Within CCSD(T)//ωB97X-D3(BJ), the gas-phase reaction SiCl(CH3)3 + Si(OH)(NH2)3 → Si(CH3)3(OSi(NH2)3) + HCl (second reactant: a molecular model of a silanol on nitride; surface modeled: silicon nitride) (remark: not checked against measurements) is found to have a 298 K reaction enthalpy of -17.1 kJ mol⁻¹.
Within r²SCAN+rVV10//rev-vdW-DF2, NH3* + I* → NH2* + HI* on Si-terminated tetragonal MoSi2(112) (remark: the same calculation in rev-vdW-DF2 missed its lab check; a lower minimum lies just before the saddle) is found to have an activation energy Ea (reference: reactants adsorbed separately) of 1.38 eV.
Within r2SCAN, a Zn atom (neighbours O at 1.93, 1.98, 2.00 and 2.01 Å; nearest metal In at 2.97 Å; 3.75 Å from the defect) at interstitial H (charge 0; as H on metal; nearest metals Zn at 1.7 Å, Ga at 2.5 Å, In at 2.8 Å, Ga at 2.9 Å and In at 2.9 Å) in a-In–Ga–Zn–O with cation ratio In:Ga:Zn = 3:2:1 (remark: a learned potential made the glass; the isotropic part lacks core polarization; this form is never the stable one in HSE06) is found to have an A_iso(⁶⁷Zn) of -5.6 MHz, a zinc-67 principal hyperfine parameter A of smallest magnitude of -3.7 MHz, a principal ⁶⁷Zn hyperfine coupling constant of intermediate magnitude of -5.6 MHz and a principal ⁶⁷Zn hyperfine coupling constant of largest magnitude of -7.4 MHz.
Within r²SCAN + a Boltzmann size-effect model, Sc3MgRu2 (P4/mmm) ((100) top surface, current along [010], single crystal with fully diffuse surfaces) (remark: not checked against measurements; its bulk resistivity comes from a calculation that missed its lab check) is found to have a thin-film resistivity at 295 K and 5 nm thickness of 20.6 micro-ohm cm, a thin-film resistivity at 295 K and 10 nm thickness of 16.9 micro-ohm cm and a thin-film resistivity at 295 K and 20 nm thickness of 14.8 micro-ohm cm.
Within r²SCAN on HSE06 geometries, Ge on Si's site next to interstitial H in β-Si3N4 (P63/m) (charge 0, spin 1/2, about Cs symmetry, nucleus: N with 2 Si at 1.72 to 1.73 Å and 1 Ge at 1.88 Å, 1.88 Å from the atom with the most spin, mean of 2 alike) (remark: this charge is never the stable one) is found to have a quadrupolar coupling constant CQ for nitrogen-14 of -2.34 MHz and a Voronoi atomic spin population ρ of 0.078 electrons.
Within r2SCAN, an In atom (bonded to 6 O; 3.72 Å from the defect) at interstitial H (charge -1; as a hydroxyl; nearest metals In at 2.6 Å, Zn at 2.7 Å, In at 2.7 Å, In at 2.7 Å and Zn at 2.8 Å) in a-InZnO (In:Zn = 2:1) (remark: not checked against measurements; a learned potential made the glass; it may ionize in a larger cell; metals trap two of the electrons, and in HSE06 such forms are almost never as stable as charge +1; without the cell's charged background, about 0.2 eV higher per unit of positive charge; with the core hole its sign may differ) is found to have an initial-state contribution to the In 1s binding energy shift from the average over In atoms in the defect-free film of 0.03 eV and a ΔEB(In 1s, initial state) with respect to the same site in the defect-free cell of -0.07 eV.
Within HSE06 on r²SCAN geometries, an extra Mg atom in amorphous sp²-bonded BN (mean over cells' lowest sites) (remark: not checked against measurements; the glass is a bond-switching model; a charge between them is left out, as it didn't stay on the guest) is found to have a (+2/0) transition level above the valence band of 1.07 eV.
A surface Ti atom (bonded to 8 Si, and to N of the adsorbate; 0.1 Å above the adsorbate-free surface's top heavy atom; one of 2 alike) beside intact adsorbed Hf(NMe2)4 on bare C54-TiSi2(001) (coverage 0.64 per nm²) was studied in PBEsol ΔSCF on r²SCAN+rVV10 geometries (remark: its lab check passed, but had no case like this; the thin slab distorts; the surface is metastable, as it has a lower form; its calibration, in a metal, may not carry over), where its Ti 2p3/2 core-level binding energy relative to EF (calibrated against one experimental peak) equals 454.13 eV.
aqueous Si–N cleavage of the Si(NH2)3-NHSi(OH)3 cluster model of SiN_x with water as the reactant and H3PO4 as the promoter (3 additional explicit water molecules, 1 M etchant, associative mechanism) was studied in PBE0-D3(BJ)/SMD//B3LYP-D4 (remark: this method missed its lab check), where its ΔGPC relative to isolated reactants (T = 25 °C) equals -109.2 kJ mol⁻¹.
Within optB88-vdW//r²SCAN+rVV10, MoCl5 adsorbed on a full inhibitor layer of butylamine (bound by BuNH2 → C4H10N* + ½ H2; 6.1 per nm²) on bare W(110) surface (A = 1.48 nm² per cell) (remark: not checked against measurements; the adsorbed precursor is ionized, so this holds only at about one per cell) is found to have a molecular E_ads, negative for exothermic adsorption of -1.54 eV.
The reaction [C5H14NSi]* + CoCp2 → C5H5* + [C5H14NSi]Co(C5H5)* (CoCp2 = bis(cyclopentadienyl)cobalt) at a full inhibitor layer of (dimethylamino)trimethylsilane (bound by SiMe3(NMe2) → SiC5H14N* + ½ H2; 2.0 per nm²), less one molecule per cell, on bare Co(0001) (1.47 nm² cell, gas at 10 Pa) was studied in transition-state theory on optB88-vdW//r²SCAN+rVV10 (remark: not checked against measurements; from a constrained structure, not a true saddle; with estimated vibrations), where its base-10 logarithm of the unimolecular rate constant from the adsorbed state in s⁻¹ at 250 °C equals -16.4.
Ag_Hf in HfZrO4 (Pc, #7) (polar orthorhombic phase, Hf and Zr in alternate (001) planes, charge -3, atom: Zr with 7 O at 1.99 to 2.35 Å, 3.6 Å from the defect) was studied in PBEsol ΔSCF on r²SCAN geometries (remark: such values missed their lab check, which had only other elements), where its ΔEB(Zr 3d) relative to the perfect crystal equals -0.69 eV.
Within PBE0-D3(BJ) on r²SCAN+rVV10 geometries, the reaction Al-O + CH3OH → Al-OCH3 + H-O of one molecule with one Al-O bond in Al2O3 (amorphous) (one bond chosen as representative, 1.77 Å long, coordination 5 O at the attacked Al and 3 Al at the leaving O, angles to the bond at that O 127° and 130°) (remark: the same calculation in r2SCAN+rVV10 missed its lab check on reaction energies; a learned potential made the glass; other bonds change too; the search is unsure in glasses with a metal; the molecule splits at another bond first) is found to have a reaction energy ΔE referenced to the isolated molecule and the bare glass, negative if favorable of 1.95 eV.
the gas-phase reaction AlH2(CH3) → AlH(CH2) + H2 was studied in transition-state theory on PBE0-D3(BJ) with Lindemann falloff (remark: the same calculation in ωB97M-V missed its lab check on main-group rates), where its base-10 logarithm of the reaction rate constant in s⁻¹ at 300 °C in N2 at 100 Pa equals -13.2.
Within a collision-limit estimate on CCSD(T)//PBE0-D3(BJ), the gas-phase reaction Ag(hfac)(CNMe) → Ag(hfac) + CNMe (CNMe: methyl isocyanide, hfac: hexafluoroacetylacetonato) (remark: not checked against measurements) is found to have a log10 of the upper-bound first-order rate constant (s⁻¹) in the high-pressure limit at 200 °C of 0.8, a log10 of the upper-bound first-order rate constant (s⁻¹) in the high-pressure limit at 300 °C of 3.7 and a log10 of the upper-bound first-order rate constant (s⁻¹) in the high-pressure limit at 400 °C of 5.7.
An O atom (bonded to 3 Al at 1.76 to 1.98 Å; 4.8 Å into the amorphous Al2O3 from the SiO2/Al2O3 interface nearest the channel's lower face) in a stack of Al2O3/SiO2/Si(001) was studied in PBEsol ΔSCF on HSE06 geometries (remark: atoms' shifts narrowly missed their lab check; one small model of the interface; a final state kept from drawing electrons into an empty level; includes this model's interface dipole), where its O 1s CLS (ref. mean BE inside a-SiO2 on the upper channel surface) equals -0.07 eV, its O 1s initial-state shift with respect to the average binding energy in the interior of the amorphous SiO2 on top of the channel equals 0.42 eV and its O 1s BE shift due to final-state effects, relative to the average line inside the amorphous SiO2 layer on the upper side of the channel equals -0.49 eV.